Computed values

Within PBEsol ΔSCF on r2SCAN+rVV10 geometries, a C atom (in C3H6O; bonded to 3 H and C; C-C 1.52 Å) of reacted acetone (inserted into a surface Si-O bond) on amorphous SiO2 with 4.1 F per nm² (coverage 0.69 per nm²) (remark: its lab check passed, but had no case like this; one small patch, and a learned potential made the glass; the surface is metastable, as it has a lower form; other products may be lower) is found to have an EB(C 1s) (adsorbate-free surface E_vac = 0, calibrated to one experimental line) of 290.80 eV.